Computed values

compound & case & method & remark & result \\
\hline
Ni(CO) on the Si-terminated (111) surface of NiSi2 & - & rev-vdW-DF2 & - & q_ads (Bader) -0.18 e; change in work function due to adsorption of one adsorbate per 1.15 nm² 0.09 eV; maximum harmonic vibrational wavenumber of the adsorbate 2031 cm^-1 \\
clean Si(001)-2×1 & band of the Ge-Si stretch of SiH2 bonded to C and Ge (mixed with the motion of the slab's own bonds; one mode per cell) at the reacting site after the step SiH3CH3(g) → SiH2CH3* + H* (at the two atoms of one dimer (bare Si and bare Ge)), 2.4 nm² cell & PBEsol & the product may have lower forms & bond length averaged over the stretching bonds 2.382 Å \\
bare cobalt(0001) & reaction Hf(NMe2)4 → Hf(NMe2)3* + NMe2* (Hf(NMe2)4 = tetrakis(dimethylamido)hafnium) at a full inhibitor layer of acetic acid (bound by AcOH → C2H3O2* + ½ H2; 6.8 per nm²), less one molecule per cell,, in-plane cell area 1.47 nm², pressure of the gas 10 Pa & transition-state theory on rev-vdW-DF2//r2SCAN+rVV10 & not checked against measurements; from a constrained structure, not a true saddle; the product can fall back, so it assumes a further step that takes 1 s; the top may be a constrained point on the way into the layer; with estimated vibrations & log10 of the net rate per site in s⁻¹ at 150 °C, ignoring competing reactions -11.7; log10 of the net rate per site in s⁻¹ at 250 °C, ignoring competing reactions -13.0; log10 of the net rate per site in s⁻¹ at 350 °C, ignoring competing reactions -13.9 \\
a-Al2O3 (7.2 OH/nm²) & reaction O-[C3H9Si]* + MoO2Br2 → O-MoO2Br* + [C3H9Si]Br at a full inhibitor layer of (dimethylamino)trimethylsilane (bound by SiMe3(NMe2) + H* → SiC3H9* + C2H7N; 2.7 per nm²), less one molecule per cell,, cell footprint 1.11 nm² & optB88-vdW//r2SCAN+rVV10 & not checked against measurements; one patch of a glass that a learned potential made; the slab has a lower form & apparent activation energy relative to the separated reactants 0.10 eV; energy barrier with respect to the adsorbed state 1.57 eV; energy of the adsorbed products relative to the separated reactants -0.93 eV; overall energy change of reaction from isolated reactants to isolated products -0.24 eV \\